Computed values

bare AlN (10-10) substrate, surface Al atom (bonded to 3 N, and to F of the adsorbate; 0.1 Å above the adsorbate-free surface's top heavy atom; one of 3 alike) beside reacted hexafluorobutadiene (split into 3 × F (on Al) and C4F3 (on Al and N)), coverage 1.08 × 10¹⁴ cm⁻² by HSE06 ΔSCF on r2SCAN+rVV10 geometries (remark: its lab check passed, but had no case like this; its calibration, in a metal, may not carry over; other products may be lower) → Al 2p3/2 BE (vs. E_vac of the adsorbate-free surface, one-point calibration to experiment) 77.96 eV
NaCl-type AlN with 25% Zn and 8.33% Mo substitution on the cation sublattice, cell and ions relaxed to zero stress, single Al32Zn12Mo4N48 SQS cell by r2SCAN+rVV10 → Bader charge of Al (average) 2.53 e, Bader charge of Zn (average) 1.21 e, Bader charge of Mo (average) 2.35 e, Bader charge of N (average) -2.19 e
a-GaZnO (Ga:Zn = 1:1), O atom (neighbours Ga at 1.75 Å (which has 3 O), Zn at 1.89 Å (4 O), Zn at 1.91 Å (4 O); 3.47 Å from the defect) at an O vacancy (charge +2; the missing O was bonded to 2 Ga and 1 Zn; nearest metals Zn at 2.0 Å, Ga at 2.2 Å, Ga at 2.9 Å, Zn at 3.3 Å and Ga at 3.5 Å), broadened by 1 eV, energy scale aligned to the experimental peak of ZnO by LAK with a full core hole on r2SCAN geometries (remark: such values missed their lab check; a learned potential made the glass) → O K-edge absorption threshold (taken at a cross-section of 0.25 Mb) 531.25 eV, E_centroid (O K-edge XAS, 528–548 eV) 538.61 eV, energy of the 1st of 4 peaks in the oxygen K-edge X-ray absorption spectrum 531.6 eV, energy of the 2nd of 4 peaks in the O K-edge XANES 533.7 eV, O K-edge photoabsorption peak location (no. 3 of 4) 536.2 eV, location of the 4th of 4 maxima in the O K-edge absorption cross-section 542.3 eV
(2×1)-reconstructed Si0.5Ge0.5(100) surface with each dimer atom terminated by one hydrogen atom, etch step H2O2(g) → H2O (near the surface, with no covalent bond to it) + O (on a further Ge and its neighbour Ge), with the surface's Ge-Ge and Ge-Ge parted (the first reaction of H2O2 near the Ge-Ge back bond of (*Ge)(*Si)(*SiH)GeH), near the site: one Ge that starts bonded to Si at 2.38, Ge at 2.44, Ge at 2.44 and Ge at 2.46 Å, 1.22 nm² cell by transition-state theory on HSE06-D3(BJ)//r2SCAN+rVV10 (remark: r2SCAN+rVV10 missed its lab check on barriers; another bond may react more easily; one random arrangement of the alloy) → log₁₀ of the barrier-crossing rate (s⁻¹ per free site) from the gas phase at 25 °C and 1 Torr -12.4, log₁₀ of the barrier-crossing rate (s⁻¹ per free site) from the gas phase at 250 °C and 1 Torr -5.7, log₁₀ of the barrier-crossing rate (s⁻¹ per free site) from the gas phase at 600 °C and 1 Torr -1.9, log₁₀[k(25 °C)/s⁻¹] for reaction from the adsorbed complex -6.8, log₁₀[k(250 °C)/s⁻¹] for reaction from the adsorbed complex 1.3, log₁₀[k(600 °C)/s⁻¹] for reaction from the adsorbed complex 5.6
binding of neutral C6H13NO4 to [Hf(OH)4(H2O)2] in water yielding [Hf(C6H10NO4)(OH)(H2O)2] and 3 H2O, ligand, in any protonation state: bicinate by PBE0-D3(BJ)/SMD//B3LYP-D4 with 12 explicit outer waters (remark: not checked against measurements, and ωB97M-V/SMD's mean absolute error on binding constants is 2.5 log units) → log K at 25 °C 8.4
amorphous Ga-Zn oxide (Ga:Zn = 2:1), Ga atom (bonded to 5 O; 2.48 Å from the defect) at an O vacancy holding two H (charge +2; as one H on metal and a hydroxyl; the missing O was bonded to 2 Ga and 1 Zn; nearest metals Zn at 1.7 Å, Ga at 1.8 Å, Ga at 3.1 Å, Ga at 3.3 Å and Ga at 3.3 Å) by LAK on r2SCAN geometries (remark: such values missed their lab check; a learned potential made the glass; includes a lasting rearrangement of the glass) → ⁷¹Ga quadrupolar coupling constant C_Q 18.6 MHz
sapphire (aluminium oxide), Hf-on-Al substitution next to an Al vacancy (Hf_Al–V_Al), lowest-energy configuration for each charge state by DFT-r2SCAN (remark: not checked against measurements) → trace of the relaxation volume tensor for q = -1, EF at the VBM 12.4 Å3, relaxation volume ΔV_rel of the -1 charge state, Fermi energy at the conduction band edge 4.5 Å3
Ge (germanium), vanadium in an interstitial position, at the measured lattice, charge +1, spin 2, about Td symmetry, nucleus: Ge with 4 Ge at 2.43 to 2.45 Å, 5.01 Å from the atom with the most spin, mean of 4 alike by DFT-HSE06 (remark: a mean over unlike nuclei or directions; the isotropic part lacks core polarization) → isotropic hyperfine coupling A_iso of the ⁷³Ge nucleus -3.67 MHz, ⁷³Ge dipolar hyperfine constant T (A∥ = a_iso + 2T) 0.00 MHz
acetylacetone (enol) adsorbed on Si(100)-(2×1), with one Br on each dimer atom, not dissociated, surface concentration 0.85E14 cm-2 by HSE06-D3//r2SCAN+rVV10 (remark: not checked against measurements) → adsorption energy, negative when adsorption is favourable -0.49 eV
amorphous indium gallium zinc oxide with an atomic ratio of In:Ga:Zn = 2:3:1, Ga atom (bonded to 4 O; 2.80 Å from the defect) at interstitial H (charge -1; as H on metal; nearest metals Ga at 1.7 Å, In at 2.2 Å, Ga at 2.8 Å, Zn at 2.9 Å and In at 3.0 Å) by DFT-r2SCAN (remark: not checked against measurements; a learned potential made the glass; usually not the lowest form at this charge; includes a lasting rearrangement of the glass; without the cell's charged background, about 0.2 eV higher per unit of positive charge; with the core hole its sign may differ) → Ga 1s binding energy shift in the initial-state approximation, relative to the Ga mean in the pristine film 0.11 eV, initial-state contribution to the Ga 1s binding energy shift, referenced to the same atom with no defect present -0.01 eV
gaseous InMe2(NEt2), name: (diethylamido)dimethylindium by G0W0@ωB97X-D3(BJ)//ωB97X-D3(BJ) (remark: not checked against measurements) → ionization energy of occupied level 2, counted from the highest, degenerate levels grouped 9.5 eV, ionization energy of occupied level 3, counted from the highest, degenerate levels grouped 9.8 eV, ionization energy of occupied level 4, counted from the highest, degenerate levels grouped 12.0 eV, ionization energy of occupied level 5, counted from the highest, degenerate levels grouped 12.7 eV, ionization energy of occupied level 6, counted from the highest, degenerate levels grouped 13.2 eV, ionization energy of occupied level 7, counted from the highest, degenerate levels grouped 13.7 eV
cubic GaSb (gallium antimonide) [No. 216], recoil event initiated on the gallium sublattice, 4-fold coordinated by Sb, 144 atoms in the cell, 0 K, knock-on direction ≈3° from [-1-1-1] and 68° from an outward bond vector, Sb atom 4.5 Å ahead and 2.3 Å off that line, one run with recoil energy 6.31 eV by RPBE on r2SCAN geometries (remark: not checked against measurements) → stored energy of the relaxed damage 3.14 eV
elementary step Ru(CO)5* ⟶ Ru(CO)4* + CO* on RuAl(100) (Al termination) precovered with 6.2 CO/nm², 1.61 nm² surface supercell by harmonic transition-state theory on optB88-vdW//rev-vdW-DF2 (remark: the same calculation in rev-vdW-DF2 missed its lab check on clean surfaces' barriers; any barrier to entering the layer is left out; may be too fast, as any rise to the separated fragments isn't counted) → log10 γ (reaction probability per gas-phase collision with the surface, no blocking by the layer, 300 °C) 0.0
surface-fluorinated rutile-type SnO2(110) with an areal F density of 9.3 nm⁻², reaction SnH3* + F* + SiH4(g) → SnH4* + SiH3F(g) at a top Sn atom (originally bonded to 5 O and 1 F), surface unit cell of 1.29 nm² by HSE06-D3(BJ)//r2SCAN+rVV10 (remark: not checked against measurements; a state may be metastable; sensitive to the slab's thickness; the last uptake includes an O atom's return to its site) → reaction energy ΔE for taking up the ligand -0.05 eV
Sn replacing Ga, plus added H, near the interface of an amorphous HfO2 layer on amorphous InGa3Zn2O8, depth in a-InGa3Zn2O8 = 1.2 Å, relative to interface 1 by DFT-HSE06 (remark: one site in one model; includes a wider rearrangement of the stack; not checked against measurements) → H binding energy at fixed charge state q = +1 (free-atom reference, positive = bound) 1.14 eV, binding energy Eb referenced to an isolated H atom, positive for a bound state, for the Fermi level at the valence band maximum of amorphous InGa3Zn2O8 5.78 eV, binding energy with respect to atomic H (positive = exothermic binding) at EF = EV + Eg/2 of amorphous InGa3Zn2O8 4.35 eV, H binding energy with EF at the conduction band edge of a-InGa3Zn2O8 (free-atom reference, positive = bound) 2.92 eV
Gd-substituted m-phase Hf0.25Zr0.75O2 (P21/c) with a Gd cation fraction of 6.25% and a compensating O-vacancy fraction of 1.56%, cell and ions relaxed to zero stress, single Zr23Hf7Gd2O63 SQS cell by DFT (LDA) (remark: not checked against measurements) → pseudocubic lattice parameter, shortest axis 5.118 angstrom, intermediate pseudocubic lattice parameter 5.178 angstrom, pseudocubic long-axis length 5.269 angstrom
boron substituting for silicon with added hydrogen close to the interface between Si3N4 and Si(001), in the silicon, 0.7 Å away from interface 1 by DFT-HSE06 (remark: one site in one model) → net spin magnetic moment in charge state -2 0.00 μB
HfZrO4 (HZO) [No. 7], La-on-Zr substitution next to H in an interstitial position (La_Zr–H_i), polar orthorhombic phase, Hf and Zr in alternate (001) planes, charge -2, atom: Hf with 7 O at 2.01 to 2.26 Å and 1 H at 2.04 Å, 2.0 Å from the defect by PBEsol ΔSCF on r2SCAN geometries (remark: such values missed their lab check, which had only other elements; the frozen core may make Hf's shifts 10 to 20% too large) → binding-energy shift of the Hf 4f photoemission peak from its position in the defect-free material -0.53 eV
hexagonal TaN (tantalum mononitride) [No. 187], isolated [2-1-10] wire in vacuum, 1.56 nm in diameter,, longitudinal transport at 300 K, one 52-atom Ta26N26 unit per period by DFT-r2SCAN (remark: not checked against measurements; magnetic here, unlike the bulk, perhaps spuriously; another spin state competes) → ballistic conductance for a Fermi level shift of -0.2 eV 10.5 G₀, ballistic conductance for a Fermi level shift of -0.1 eV 9.56 G₀, ballistic conductance for a Fermi level shift of +0.1 eV 9.32 G₀, ballistic conductance for a Fermi level shift of +0.2 eV 9.76 G₀
NaCl-type AlN with 4.17% Li and 4.17% P substitution on the cation sublattice, cell and ions relaxed to zero stress, single Al44Li2P2N48 SQS cell by DFT-PBEsol (remark: not checked against measurements) → a lattice parameter 4.042 angstrom
amorphous InGaZnO4, reaction Zn-O + H2 → Zn-H + H-O of one molecule with one Zn-O bond, at one 2.05 Å bond picked as typical, with the attacked Zn bonded to 5 O, and the leaving O to 2 In and 2 Zn at angles of 94°, 101° and 118° to the bond, before the molecule comes by r2SCAN+rVV10 (remark: a learned potential made the glass) → attacked-Zn Bader charge 1.33 e, net Bader charge on the departing O -1.25 e
orthorhombic magnesium zinc oxide (MgZnO2) [No. 26], Li-on-Mg substitution (Li_Mg), alloy with ordered site occupancies by DD-RSH-CAM (remark: a further charge may be stable; this method missed its lab check) → highest thermodynamically stable charge state 1 e, lowest stable defect charge state -1 e
4H-SiC [P63mc], Pd on C's site, 4H polytype, hexagonal (h) C site, neutral, 1e20 defects/cm³ by HSE06 (partly with r2SCAN force constants) + T-matrix and Boltzmann transport (remark: the same calculation in r2SCAN missed its lab check; from a small supercell, whose images affect the defect strongly) → avg. phonon-defect scattering rate (ΔM only, f = 2 THz) 1.0 ns⁻¹, avg. phonon-defect scattering rate (ΔM only, f = 3 THz) 7.5 ns⁻¹, avg. phonon-defect scattering rate (ΔM only, f = 4 THz) 47 ns⁻¹, avg. phonon-defect scattering rate (ΔM only, f = 6 THz) 350 ns⁻¹, avg. phonon-defect scattering rate (ΔM only, f = 8 THz) 85 ns⁻¹, avg. phonon-defect scattering rate (ΔM only, f = 12 THz) 73 ns⁻¹
reaction SiH3N(CH3)2* → SiH2N(CH3)2* + H* on Si-terminated NiSi2(111) precovered with 5.2 CH2CHCH2 per nm², 1.15 nm² surface supercell by harmonic transition-state theory on RPBE//rev-vdW-DF2 (remark: the surface itself rearranges; the layer has a lower arrangement that the search missed; the search may have missed a lower arrangement of the layer; the barrier may be too low, as DFT didn't follow the whole path; may be too fast, as any rise to the separated fragments isn't counted; the reactant is unbound in this method, so this means little) → log10 of the rate constant of the forward reaction in s⁻¹ at 200 °C -13.8, log10 of the rate constant of the forward reaction in s⁻¹ at 300 °C -9.3, log10 of the rate constant of the forward reaction in s⁻¹ at 400 °C -6.1
HF2⁻-induced Si–H bond rupture in SiH(SiH3)(OH)-H (a molecular model of silicon) in aqueous media, with 3 extra explicit water molecules and 1 M etchant, via an associative route by DLPNO-CCSD(T)/CBS//B3LYP-D4 plus ωB97M-V/SMD solvation (remark: this method missed its lab check) → effective activation Gibbs energy at 25 °C (maximum rise above the lowest preceding minimum, reactants included) 61.3 kJ mol⁻¹, log10 k (Eyring, per bond, k in s⁻¹, 25 °C, 1 M etchant) 2.1
Ge (Fd-3m) with Be on 1.56% of the Ge sites (6.8×10²⁰ cm⁻³), periodic array of neutral dopants, at the undoped r2SCAN lattice, no spin-orbit coupling, conduction band edge taken at L by DFT-r2SCAN (remark: not checked against measurements) → Fermi level position below the valence band maximum of the undoped host at the same hole concentration with a jellium background 0.491 eV
gas-phase ion-pair formation e⁻ + MgCp(SiH3) → Mg(SiH3)⁺ + Cp⁻ + e⁻ by CCSD(T)//ωB97X-D3(BJ) (remark: not checked against measurements) → thermochemical threshold Eth(0 K) 8.39 eV
a-InGaO (In:Ga = 2:1), O atom (bonded to 2 In and 1 Ga; 3.70 Å from the defect) at interstitial H (charge +1; as a hydroxyl; nearest metals In at 2.5 Å, Ga at 2.6 Å, In at 2.6 Å, Ga at 2.8 Å and In at 2.8 Å) by HSE06 on r2SCAN geometries (remark: such values missed their lab check; a learned potential made the glass) → ¹⁷O quadrupole coupling C_Q (eQV_zz/h) 5.69 MHz
alpha-quartz silicon dioxide, Ga-on-Si substitution next to a Mg-on-Si substitution (Ga_Si–Mg_Si), charge 0, spin 1/2, about C1 symmetry, nucleus: Ga with 4 O at 1.74 to 2.21 Å, part of the defect, 3.55 Å from the atom with the most spin by PBEsol on HSE06 geometries → CQ(⁶⁹Ga) 69.5 MHz, net unpaired spin inside the atomic Voronoi polyhedron 0.000 electrons
orthorhombic TiSi (titanium monosilicide) [No. 62], silicon-on-titanium-site plus titanium monovacancy pair by DFT-r2SCAN (remark: this method missed its lab check on diffusion in compounds; its lowest form is 2 × Ti vacancy plus Si interstitial; a lower path may exist; uses lower magnetic states in which it wasn't relaxed) → migration energy along a, referenced to the lowest-energy metastable state on the migration path 3.32 eV
substitutional Mg on the Al sublattice at the L12 Al3Sc Σ11[1-10](113) STGB, solute coverage of one atom per 1.11 nm² by DFT-PBEsol (remark: not checked against measurements) → change in Griffith work of interfacial separation per solute atom (Rice-Wang, negative if embrittling), solute kept at the site where cleavage finds it 0.25 eV
bare InP (110) substrate, C atom (in C6H18HfN3; bonded to 3 H and N; one of 6 alike) of the adsorbed product of the step Hf(NMe2)4 → Hf(NMe2)3* + NMe2*, coverage 0.68 × 10¹⁴ cm⁻² by r2SCAN ΔSCF on r2SCAN+rVV10 geometries (remark: not checked against measurements; the product may have lower forms) → C 1s core-level shift (CLS) vs. C bonded to 3 H and N in gas-phase TDMAH, averaged over 8 such atoms 0.03 eV, initial-state C 1s chemical shift relative to C bonded to 3 H and N in gaseous Hf(NMe2)4, averaged over 8 such sites 1.23 eV, final-state effect on the carbon 1s binding-energy shift relative to carbon bonded to 3 H and N in gas-phase Hf(NMe2)4, averaged over 8 such sites -1.20 eV